Ag₃BrI₂ (010) [Imm2], 13.5 Å film | TASK | valence band maximum below the vacuum level 6.2 eV
LaNi2GeN [Cmcm], (100) surface, 3.7 Å film | DFT-r2SCAN | electron work function 3.2 eV
CuPSe [Pnma] | r2SCAN+SOC (remark: doubtful: it includes the strain energy of another functional's geometry) | ΔE_f -0.2 eV/atom
Nb-Ni-Pt compound Nb₉Ni₂Pt₁₆ [Immm], close pair | DFT-HSE06 | density of states within about 0.4 eV of the Fermi energy 0.453 states/eV per atom
Sb3Se2 [R-3m], I substituting for Se, 1 in 14 | r2SCAN+D3(BJ) | density of states within about 0.4 eV of the Fermi energy 0.452 states/eV per atom
indium gallium telluride (InGaTe₃) [P2₁/c] | DFT-PBEsol | computed minimum direct band gap 0.576 eV
AlB2-type MgB₂ | vdW-DF3-opt1 | density of states within about 0.4 eV of the Fermi energy 0.234 states/eV per atom
C54 TiGe2 [Fddd], (001) surface, 10.9 Å film | DFT-r2SCAN | electron work function 4.2 eV
Pt4SSe3Te4 [Pm] | r2SCAN+rVV10 | a-axis lattice constant 5.308 Å | b-axis length 3.869 Å | length of lattice vector c 13.37 Å
magnesium copper oxide (Mg₇CuO₈) [P4/mmm] | DFT (LDA) (remark: doubtful: a missing or small moment may come from starting with too little spin, or none) | density of states within about 0.4 eV of the Fermi energy 0.141 states/eV per atom
InSbTe₃ [Pnma] | r2SCAN+D3(BJ) | computed minimum direct band gap 0.916 eV
La3BiO [R-3m], F substituting for O, 1 in 7 | DFT-HSE06 (remark: doubtful: it includes the strain energy of another functional's geometry) | energy of substitution 0.9 eV